{"formula": "WO(CH3O)3Cl + CH3OH → WO(CH3O)4 + HCl (gas-phase protonolysis)", "xc": "PBE0-D3(BJ)//ωB97X-D3(BJ)", "remark": "the same calculation in ωB97M-V missed its lab check on activation energies; the saddle lies below the separated products", "enthalpic barrier at 298 K from infinitely separated reactants along the singlet reaction path [kJ mol⁻¹]": -3.2}
{"formula": "abstraction reaction Al(C2H5)3 + CF3 → Al(CH3CH)(C2H5)2 + CHF3 in the gas phase", "xc": "ωB97M-V//ωB97X-D3(BJ)", "remark": "this method missed its lab check on activation energies", "Δ‡H at 298 K (doublet PES, referenced to separated reactants) [kJ mol⁻¹]": 12.3}
{"formula": "the gas-phase ligand exchange PtF6 + TiCl4 → PtClF5 + TiCl3F", "xc": "PBE0-D3(BJ)//ωB97X-D3(BJ)", "remark": "not checked against measurements; strong spin-orbit coupling is left out", "ΔH‡ (298 K, triplet path, vs. separated reactants) [kJ mol⁻¹]": -30.3}
{"formula": "the gas-phase protolysis Ta(CH3)3Cl2 + HCOOH → Ta(HCOO)(CH3)3Cl + HCl", "xc": "PBE0-D3(BJ)//ωB97X-D3(BJ)", "remark": "the same calculation in ωB97M-V missed its lab check on activation energies; the saddle lies below the separated products", "enthalpic barrier at 298 K from infinitely separated reactants along the singlet reaction path [kJ mol⁻¹]": -2.0}
{"formula": "gas-phase ligand-exchange reaction InCl3 + SiH2I2 → InCl2I + SiH2ClI", "xc": "r²SCAN-D4//ωB97X-D3(BJ)", "remark": "not checked against measurements", "enthalpic barrier at 298 K from infinitely separated reactants along the singlet reaction path [kJ mol⁻¹]": 16.9}
{"formula": "the gas-phase protolysis Nb(N(CH3)2)5 + H2O2 → Nb(N(CH3)2)4(OOH) + HN(CH3)2", "xc": "ωB97M-V//ωB97X-D3(BJ)", "remark": "this method missed its lab check on activation energies; part of the path wasn't followed, so the barrier may be higher", "enthalpic barrier at 298 K from infinitely separated reactants along the singlet reaction path [kJ mol⁻¹]": -33.6}
{"formula": "the gas-phase protolysis SiH2I2 + PH3 → PH2SiH2I + HI", "xc": "CCSD(T)//ωB97X-D3(BJ)", "remark": "the same calculation in ωB97M-V missed its lab check on activation energies; its basis overbinds saddles with such heavy atoms, so the barrier is probably too low", "enthalpic barrier at 298 K from infinitely separated reactants along the singlet reaction path [kJ mol⁻¹]": 112.5}
{"formula": "the gas-phase ligand exchange GeH2Cl2 + SiH4 → GeH3Cl + SiH3Cl", "xc": "PBE0-D3(BJ)//ωB97X-D3(BJ)", "remark": "not checked against measurements", "enthalpic barrier at 298 K from infinitely separated reactants along the singlet reaction path [kJ mol⁻¹]": 146.4}
{"formula": "gas-phase abstraction Rh(EtCp)(cod) + CH3 → Rh(cyclo[C(CH2CH2)CHCHCHCH])(cod) + CH4", "case": "cod: 1,5-cyclooctadiene", "xc": "r²SCAN-D4//ωB97X-D3(BJ)", "remark": "the same calculation in ωB97M-V missed its lab check on activation energies", "Δ‡H at 298 K (doublet PES, referenced to separated reactants) [kJ mol⁻¹]": 40.4}
{"formula": "Pt(CH3)Cl(CO)2 + HCl → PtCl2(CO)2 + CH4 (gas-phase protonolysis)", "xc": "PBE0-D3(BJ)//ωB97X-D3(BJ)", "remark": "the same calculation in ωB97M-V missed its lab check on activation energies", "enthalpic barrier at 298 K from infinitely separated reactants along the singlet reaction path [kJ mol⁻¹]": 113.3}
{"formula": "MoOClI3 + HI → MoOI4 + HCl (gas-phase protonolysis)", "xc": "PW6B95-D3(BJ)//ωB97X-D3(BJ)", "remark": "the same calculation in ωB97M-V missed its lab check on activation energies; part of the path wasn't followed, so the barrier may be higher", "enthalpic barrier at 298 K from infinitely separated reactants along the singlet reaction path [kJ mol⁻¹]": 26.6}
{"formula": "Sn(CH3)2I2 + HI → Sn(CH3)I3 + CH4 (gas-phase protonolysis)", "xc": "ωB97M-V//ωB97X-D3(BJ)", "remark": "this method missed its lab check on activation energies", "enthalpic barrier at 298 K from infinitely separated reactants along the singlet reaction path [kJ mol⁻¹]": 117.6}